formula	symmetry	system	theory	remark	substitutional energy [eV]
PtSSe	-	P substituting for Se (site 3 of 4) in a sheet, 1 in 12	hybrid DFT (HSE06)	doubtful: it includes the strain energy of another functional's geometry	1.29
HfSc3C2Sb2	P3m1	Ti_{Sc} defect (site 2 of 3), sublattice concentration 1/12	hybrid DFT (HSE06)	-	0.36
SnCoTi4	P4/mcc	In_{Sn} defect, sublattice concentration 1/4	DFT (r2SCAN)	-	0.39
Sn4Pd	C2/m	Au_{Pd} defect, sublattice concentration 1/6	BEEF-vdW	doubtful: it includes the strain energy of another functional's geometry	0.79